First-principles data

Q: What does r²SCAN give for GdKH4 in Pnma?
A: The energetic preference for ferromagnetism over the lowest-lying alternative ordering is -5 meV per magnetic atom.